Calculations on CsTa₈Si₂Te₈ (space group P4/m) (spin polarization neglected) with r2SCAN+rVV10 yield an E_f of -0.7 eV atom⁻¹.
Calculations on AlSiCN (space group P3m1) with r2SCAN+rVV10 yield an average volume per atom of 10 Å³/atom.
Calculations on the (101) surface of YPtGe (space group Pnma) with RPBE yield an Ead of H using RPBE of -0.36 eV, a DFT-RPBE CH₃ adsorption energy of 0.77 eV and a RPBE adsorption energy difference ΔE_H − ΔE_CH₃ of -1.12 eV.
Calculations on In₄SbAs₂P (space group P-42m) with the study of doping limits (r2SCAN, against HSE06's band edges) yield a p-type dopability limit above the valence band edge of -0.50 eV and an n-type Fermi-level pinning position below the conduction band edge of -1.24 eV.
With r2SCAN, we obtain for SrPdO₃ (space group Pnma) an average volume per atom of 12 Å³/atom.
With DD-r2SCANH with spin-orbit coupling, we obtain for Li₃Cu(C₆H₄O₃N)₄·4H₂O (space group P1) an energy by which the lowest direct gap exceeds the band gap with the DD-r2SCANH functional of 0.00 eV.
With r2SCAN+U, we obtain for NiSc2HfO6 (space group R3) an average volume per atom of 12 Å³/atom.
Calculations on the (110) surface of AsTe₅ (space group Cmmm) with r2SCAN+rVV10 yield a γ_surf of 0.3 J/m².
Calculations on BaAg2SiO4 (space group I222) with HSE06 yield a calculated smallest valence-to-conduction band separation at the same k-point of 3.25 eV and a calculated band-gap energy (incl. SOC) of 2.03 eV.
With r2SCAN, we obtain for the (011) surface of LiMnPd₁₄S₁₆ (space group Cm) a γ_surf of 0.8 J/m².
With r2SCAN, we obtain for CaCu₅ (space group P6/mmm) a magnetization M of 0.0 μB per atom.
With r2SCAN+rVV10, we obtain for Ca2MgCdS4 (space group P2/m) a static permittivity εs in the screened Coulomb potential of a point charge of 14.1.
With r2SCAN, we obtain for the (100) surface of MgHfPtZn (space group F-43m) an E_vac − EF of 3.5 eV.
Calculations on ZnTa3S6 (space group P6322) with r2SCAN yield a mass density of 7.35 g cm⁻³, an energy relative to competing phases of 12 meV/atom, a cohesive energy Ec of 5.48 eV atom⁻¹ and an electronic density of states at the Fermi level N(EF) of 0.28 per eV per atom.
With r2SCAN, we obtain for Tc₂P (space group Pnma) a mass density of 9.40 g cm⁻³, an energy relative to competing phases of 3 meV/atom, a cohesive energy Ec of 5.78 eV atom⁻¹ and an electronic density of states at the Fermi level N(EF) of 0.54 per eV per atom.
With HSE06, we obtain for Cr₂Ge₃O₁₂ (space group I-4) a calculated band gap of 4.3 eV.
Calculations on CsGaGe₄Se₁₀ (space group I-4) with r2SCAN+rVV10 yield an average volume per atom of 37 Å³/atom.
Calculations on NaPt₈ (space group C2/m) with r2SCAN yield a shear elastic modulus of 72 GPa and an elastic modulus of 195 GPa.
With r2SCAN+rVV10, we obtain for HfNb₁₂Se₂₅ (space group Pm) a mass density of 5.40 g cm⁻³, an energy relative to competing phases of 61 meV/atom, a cohesive energy Ec of 5.09 eV atom⁻¹ and an electronic density of states at the Fermi level N(EF) of 0.27 per eV per atom.
With r2SCAN+rVV10, we obtain for AgAu₂TaTe₄ (space group P-42m) an incompressibility of 29 GPa.
Calculations on In15GeIrSi7O40 (space group P1) with r2SCANh yield an E_f of -2.1 eV atom⁻¹.
With r2SCAN, we obtain for BaIn2O4 (space group Fd-3m) a Wulff-shape surface energy Σγ_hkl A_hkl/ΣA_hkl of 0.82 J/m², a fraction of the Wulff shape covered by the predominant {hkl} family of 58 %, a flatness of the Wulff construction of 1, an elongation of the equilibrium crystal habit of 1, a Wadell sphericity of the Wulff polyhedron of 0.94 and a nanoparticle formation energy (size 5 nm) of -2.000 eV atom⁻¹.
With r2SCAN+rVV10, we obtain for TlRhO₂(OH)₂ (space group C2/c) a magnetization M of 0.0 μB per atom.
Calculations on CdAl₂Te₄ (space group Pmn2₁) with r2SCAN+rVV10 yield an E_f of -0.5 eV atom⁻¹.
In the lab, CaMgSiO4 (Pnma) shows a formation enthalpy of -2261.9 kJ/mol, or -3.349 eV/atom (298 K). With r2SCAN, we obtain for monticellite (CaMgSiO4) (space group Pnma) an E_f of -3.2 eV atom⁻¹.
Calculations on KPa₂P₃ (space group P-3m1) with r2SCAN yield an average volume per atom of 26 Å³/atom.
Calculations on RaCdSiTe₄ (space group Ama2) with r2SCAN+rVV10 yield an incompressibility of 23 GPa.
Calculations on the (101) surface of TaPt (space group P4/mmm) with r2SCAN yield a γ_surf of 2.4 J/m².
Calculations on SnN2 (space group Pa-3) with r2SCAN+rVV10 yield an E_f of 0.2 eV atom⁻¹.
Calculations on Ta₃Co₃GaSiAs (space group C222₁) with DD-r2SCANH with spin-orbit coupling yield a calculated band gap of 1.3 eV.
Calculations on LiPt₄ (space group P6₃/mmc) with r2SCAN yield an average volume per atom of 21 Å³/atom.
With r2SCAN+rVV10, we obtain for Rb₂CuTaSe₄ (space group Fddd) an E_f of -1.1 eV atom⁻¹.